First-principles data

Task: estimate the HSE06@PBE result for orthorhombic LiNaB2F8 (space group Amm2).
Answer: calculated lowest direct bandgap 10.71 eV

Q: What does HSE06@PBE give for orthorhombic Zr3N2O3 (space group Cmc21)?
A: The calculated lowest direct bandgap is 4.358 eV.